Y2SnTe4 (C2/m); r²SCAN + SOC (remark: The undoped crystal's own electrons and holes change the coefficient by 10 μV/K or more up to 10¹⁸ per cm³ at 600 K and up to 10¹⁹ at 900 K, and the second set's often at heavier doping and lower temperature too. Those values, of which some even have their sign reversed, hang on the gap, and on giving electrons and holes the same relaxation time. r2SCAN usually makes a gap too narrow. HSE06 gives these bands a gap of 0.77 eV); undoped thermopower at 300 K with ∇T along the direction of best electrical conduction -482 μV/K; undoped thermopower at 600 K with ∇T along the direction of best electrical conduction -288 μV/K; undoped thermopower at 900 K with ∇T along the direction of best electrical conduction -221 μV/K; thermopower S at 300 K (undoped, direction of second-highest electrical conductivity) -69 μV/K; thermopower S at 600 K (undoped, direction of second-highest electrical conductivity) -166 μV/K; thermopower S at 900 K (undoped, direction of second-highest electrical conductivity) -92 μV/K
spinel MnRh2O4; r²SCAN+U; per-axis rms displacement of Mn atoms from equilibrium at 0 K 0.042 Å; per-axis rms displacement of Rh atoms from equilibrium at 0 K 0.029 Å; per-axis rms displacement of O atoms from equilibrium at 0 K 0.050 Å
SrPt5 (#191); r2SCAN meta-GGA; vibrational free energy F_vib at T = 50 K 21 meV/atom; vibrational free energy F_vib at T = 100 K 14 meV/atom; vibrational free energy F_vib at T = 200 K -12 meV/atom; vibrational free energy F_vib at T = 298 K -50 meV/atom; vibrational free energy F_vib at T = 600 K -212 meV/atom; vibrational free energy F_vib at T = 1000 K -486 meV/atom
BaHo2ZnO5 (#62); r2SCAN meta-GGA; static dielectric constant ε0 18.6; vs experiment: static permittivity = 17.2 (ceramic, at 9.8 GHz)